Simulation summary

According to DFT-PBE, Zr4CoAu [I422] (+1.2% [100]/[001] shear strain) has a density of states within about 0.2 eV of the Fermi level of 1.288 states/eV per atom, an energy relative to the unstrained cell of 0.218 meV/atom and a shear stress of 0.293 GPa.
According to LDA (VWN), Co2HfSi2 [I4/mmm] (at 4 gigapascals) has a density of states within about 0.2 eV of the Fermi level of 0.516 states/eV per atom.